| compound | space group | case | theory | remark | surface energy [J/m²] |
|---|---|---|---|---|---|
| WTi3Mo2C6(100) surface | C2/m | t_film = 9.2 Å | DFT-HSE06 | doubtful: it includes the strain energy of another functional's geometry | 3.23 |